{"formula": "bare Cu(110)", "case": "reaction [C6H6N]* + HfCl4 → Cl* + [C6H6N]HfCl3* at a full inhibitor layer of aniline (bound by aniline → C6H6N* + ½ H2; 3.7 per nm²), 1.08 nm² cell, gas at 10 Pa", "xc": "transition-state theory on optB88-vdW//r2SCAN+rVV10", "remark": "not checked against measurements; the product can fall back, so it assumes a further step that takes 1 s; the top may be a constrained point on the way into the layer; with estimated vibrations", "log10(r_net / s⁻¹) per site at 150 °C, competing reactions neglected": -5.3, "log10(r_net / s⁻¹) per site at 250 °C, competing reactions neglected": -6.6, "log10(r_net / s⁻¹) per site at 350 °C, competing reactions neglected": -7.5}
{"formula": "bare TiN(100) surface", "case": "reaction [C6H5S]* + Mo(CO)6 → [C6H5S]Mo(CO)5* + CO at a full inhibitor layer of benzenethiol (bound by PhSH → C6H5S* + ½ H2; 2.8 per nm²), less one molecule per cell,, at a gas pressure of 10 Pa, in a 1.78 nm² simulation cell", "xc": "transition-state theory on r2SCAN+rVV10", "remark": "not checked against measurements; its electronic state is in doubt; with estimated vibrations", "log10(r_net / s⁻¹) per site at 150 °C, competing reactions neglected": -5.8, "log10(r_net / s⁻¹) per site at 250 °C, competing reactions neglected": -5.1, "log10(r_net / s⁻¹) per site at 350 °C, competing reactions neglected": -4.6}
{"formula": "SiOCH, modeled as methylated amorphous SiO2 with 2.8 Si-CH3 and 1.4 OH per nm²", "case": "reaction O-H* + Cu(hfac)2 → O-Cu(hfac)* + Hhfac (Cu(hfac)2 = bis(hexafluoroacetylacetonato)copper) at a full inhibitor layer of (dimethylamino)trimethylsilane (bound by SiMe3(NMe2) + H* → SiC3H9* + C2H7N; 0.7 per nm²), at a gas pressure of 10 Pa, in a 1.45 nm² simulation cell", "xc": "transition-state theory on ωB97M-V//r2SCAN+rVV10", "remark": "not checked against measurements; crowded by its periodic images; no saddle was found; one patch of a glass that a learned potential made; the products lie above the transition state; the slab may have a lower form; with estimated vibrations", "log10(r_net / s⁻¹) per site at 150 °C, competing reactions neglected": -9.5, "log10(r_net / s⁻¹) per site at 250 °C, competing reactions neglected": -7.1, "log10(r_net / s⁻¹) per site at 350 °C, competing reactions neglected": -5.5}
{"formula": "clean Ru(0001) surface", "case": "reaction C4H11OSi* + H2 → SiMe3(OMe) + H* at a full inhibitor layer of methoxytrimethylsilane (bound by SiMe3(OMe) → SiC4H11O* + ½ H2; 2.5 per nm²), at a gas pressure of 10 Pa, in a 1.57 nm² simulation cell", "xc": "transition-state theory on optB88-vdW//r2SCAN+rVV10", "remark": "r2SCAN+rVV10 missed its lab check on layers' densities and losses; a barrierless path may exist; a higher saddle may lie on the way; some of the layer's molecules broke further as it was packed; the loss may only thin the layer", "log10(r_net / s⁻¹) per site at 150 °C, competing reactions neglected": 0.0, "log10(r_net / s⁻¹) per site at 250 °C, competing reactions neglected": 0.8, "log10(r_net / s⁻¹) per site at 350 °C, competing reactions neglected": 1.3, "log10(r_net / s⁻¹) per site at 450 °C, competing reactions neglected": 1.6}
{"formula": "Ge(100)-(2×1), with one H on each dimer atom", "case": "reaction Ge-H* + Si2H6 → Ge-SiH3* + SiH4, 1.28 nm² cell, gas at 10 Pa", "xc": "transition-state theory on rev-vdW-DF2//r2SCAN+rVV10", "remark": "this method missed its lab check on sticking probabilities; other bonds change too; with estimated vibrations", "log10(r_net / s⁻¹) per site at 150 °C, competing reactions neglected": -15.8, "log10(r_net / s⁻¹) per site at 250 °C, competing reactions neglected": -12.4, "log10(r_net / s⁻¹) per site at 350 °C, competing reactions neglected": -10.1, "log10(r_net / s⁻¹) per site at 450 °C, competing reactions neglected": -8.4}
{"formula": "a-WO3 surface (4.1 OH nm⁻²) representing the native oxide of tungsten", "case": "reaction O-[C5H13O2Si]* + HfCl4 → O-HfCl3* + [C5H13O2Si]Cl at a full inhibitor layer of trimethoxy(propyl)silane (bound by Si(nPr)(OMe)3 + H* → SiC5H13O2* + CH4O; 2.0 per nm²), less one molecule per cell,, at a gas pressure of 10 Pa, in a 1.46 nm² simulation cell", "xc": "transition-state theory on optB88-vdW//r2SCAN+rVV10", "remark": "not checked against measurements; a higher saddle may lie on the way; an unconfirmed saddle; one patch of a glass that a learned potential made; the by-product is still bonded; with estimated vibrations", "log10(r_net / s⁻¹) per site at 150 °C, competing reactions neglected": -18.3, "log10(r_net / s⁻¹) per site at 250 °C, competing reactions neglected": -12.3, "log10(r_net / s⁻¹) per site at 350 °C, competing reactions neglected": -9.1}
{"formula": "clean Mo(110) surface", "case": "reaction InCp → C5H4In* + H* (by C-H scission; InCp = (cyclopentadienyl)indium) at a full inhibitor layer of butanethiol (bound by BuSH → C4H9S* + ½ H2; 5.9 per nm²), at a gas pressure of 10 Pa, in a 1.54 nm² simulation cell", "xc": "transition-state theory on r2SCAN+rVV10", "remark": "not checked against measurements; from a constrained structure, not a true saddle; the inhibitors move aside, over an unknown barrier; the top may be a constrained point on the way into the layer; with estimated vibrations", "log10(r_net / s⁻¹) per site at 150 °C, competing reactions neglected": -33.9, "log10(r_net / s⁻¹) per site at 250 °C, competing reactions neglected": -27.5, "log10(r_net / s⁻¹) per site at 350 °C, competing reactions neglected": -23.1}
{"formula": "amorphous HfO2 with 6.7 OH/nm²", "case": "reaction Hf(NMe2)4 → HfC8H24N4(H)* (in which the surface's O-H bond parts, with what it took from the surface in brackets; Hf(NMe2)4 = tetrakis(dimethylamido)hafnium) at a full inhibitor layer of (dimethylamino)dimethyl(3,3,3-trifluoropropyl)silane (bound by SiMe2(C2H4CF3)(NMe2) + H* → SiC5H10F3* + C2H7N; 1.7 per nm²), less one molecule per cell,, at a gas pressure of 10 Pa, in a 1.19 nm² simulation cell", "xc": "transition-state theory on HSE06-D3(BJ)//r2SCAN+rVV10", "remark": "not checked against measurements; a product has no bond to the surface, and might desorb; one patch of a glass that a learned potential made; the product can fall back, so it assumes a further step that takes 1 s; with estimated vibrations", "log10(r_net / s⁻¹) per site at 150 °C, competing reactions neglected": -8.0, "log10(r_net / s⁻¹) per site at 250 °C, competing reactions neglected": -9.0, "log10(r_net / s⁻¹) per site at 350 °C, competing reactions neglected": -10.9}
{"formula": "bare W(110)", "case": "reaction Mo(cht)(CO)3 → C10H7MoO3* + H* (by C-H scission; Mo(cht)(CO)3 = tricarbonyl(cycloheptatriene)molybdenum) at a full inhibitor layer of pyridine (bound by pyridine → C5H4N* + ½ H2; 4.7 per nm²), 1.48 nm² cell, gas at 10 Pa", "xc": "transition-state theory on optB88-vdW//r2SCAN+rVV10", "remark": "not checked against measurements; a product has no bond to the surface, and might desorb; the inhibitors move aside, over an unknown barrier; the reference layer relaxed to a lower form; with estimated vibrations", "log10(r_net / s⁻¹) per site at 150 °C, competing reactions neglected": -28.6, "log10(r_net / s⁻¹) per site at 250 °C, competing reactions neglected": -24.1, "log10(r_net / s⁻¹) per site at 350 °C, competing reactions neglected": -20.9}
{"formula": "unpassivated (010)-oriented NiSi (Pnma axes, with b the smallest lattice constant)", "case": "reaction Ru(EtCp)2 → C14H17Ru* + H* (by C-H scission; Ru(EtCp)2 = bis(ethylcyclopentadienyl)ruthenium) at a full inhibitor layer of aniline (bound by aniline → C6H6N* + H*; 2.7 per nm²), less one molecule per cell,, at a gas pressure of 10 Pa, in a 1.13 nm² simulation cell", "xc": "transition-state theory on rev-vdW-DF2//r2SCAN+rVV10", "remark": "not checked against measurements; assumes that the H is carried off; crowded by its periodic images; the slab has a lower form; with estimated vibrations", "log10(r_net / s⁻¹) per site at 150 °C, competing reactions neglected": -2.7, "log10(r_net / s⁻¹) per site at 250 °C, competing reactions neglected": -2.4, "log10(r_net / s⁻¹) per site at 350 °C, competing reactions neglected": -2.2}
{"formula": "Si(110):H with one Si–H bond per top-layer atom", "case": "reaction Si-H* + HfCp(NMe2)3 → Si-Hf(C5H5)(NMe2)2* + HNMe2 (HfCp(NMe2)3 = (cyclopentadienyl)tris(dimethylamido)hafnium), at a gas pressure of 10 Pa, in a 1.25 nm² simulation cell", "xc": "transition-state theory on HSE06-D3(BJ)//r2SCAN+rVV10", "remark": "r2SCAN+rVV10 missed its lab check on sticking probabilities; a higher saddle may lie on the way", "log10(r_net / s⁻¹) per site at 150 °C, competing reactions neglected": -2.6, "log10(r_net / s⁻¹) per site at 250 °C, competing reactions neglected": -2.7, "log10(r_net / s⁻¹) per site at 350 °C, competing reactions neglected": -2.7, "log10(r_net / s⁻¹) per site at 450 °C, competing reactions neglected": -2.6}
{"formula": "a-Si3N4 with 4.3 NH2/nm² and 4.3 NH/nm²", "case": "reaction [C7H5O2]* + Hf(NMe2)4 → NMe2* + [C7H5O2]Hf(NMe2)3 (Hf(NMe2)4 = tetrakis(dimethylamido)hafnium) at a full inhibitor layer of benzoic acid (bound by PhCOOH + NH2* → C7H5O2* + NH3; 4.3 per nm²), at a gas pressure of 10 Pa, in a 1.16 nm² simulation cell", "xc": "transition-state theory on r2SCAN+rVV10", "remark": "not checked against measurements; from a constrained structure, not a true saddle; its edge-sharing tetrahedra may be unusually reactive; one patch of a glass that a learned potential made; the final products' energy is unknown; the slab has a lower form; with estimated vibrations", "log10(r_net / s⁻¹) per site at 150 °C, competing reactions neglected": -113.1, "log10(r_net / s⁻¹) per site at 250 °C, competing reactions neglected": -92.8, "log10(r_net / s⁻¹) per site at 350 °C, competing reactions neglected": -79.0}
{"formula": "hydroxylated (0001) surface of hexagonal La2O3 with 10.0 OH groups per nm²", "case": "reaction O-H* + Ru(EtCp)2 → O-Ru(EtCp)* + EtCpH (Ru(EtCp)2 = bis(ethylcyclopentadienyl)ruthenium), at a gas pressure of 10 Pa, in a 1.20 nm² simulation cell", "xc": "transition-state theory on ωB97M-V//r2SCAN+rVV10", "remark": "r2SCAN+rVV10 missed its lab check on sticking probabilities; the slab has a lower form; the surface has many forms, and lower ones may exist", "log10(r_net / s⁻¹) per site at 150 °C, competing reactions neglected": -22.6, "log10(r_net / s⁻¹) per site at 250 °C, competing reactions neglected": -18.6, "log10(r_net / s⁻¹) per site at 350 °C, competing reactions neglected": -15.8, "log10(r_net / s⁻¹) per site at 450 °C, competing reactions neglected": -13.8}
{"formula": "non-crystalline Al2O3 with an areal fluorine density of 7.2 atoms nm⁻²", "case": "reaction Hf(NEtMe)4 → Hf(NEtMe)3* + NEtMe* (Hf(NEtMe)4 = tetrakis(ethylmethylamido)hafnium), at a gas pressure of 10 Pa, in a 2.22 nm² simulation cell", "xc": "transition-state theory on r2SCAN+rVV10", "remark": "this method missed its lab check on sticking probabilities; includes a rearrangement of the surface; one patch of a glass that a learned potential made; the slab has a lower form", "log10(r_net / s⁻¹) per site at 150 °C, competing reactions neglected": 2.2, "log10(r_net / s⁻¹) per site at 250 °C, competing reactions neglected": 3.8, "log10(r_net / s⁻¹) per site at 350 °C, competing reactions neglected": 4.0, "log10(r_net / s⁻¹) per site at 450 °C, competing reactions neglected": 4.0}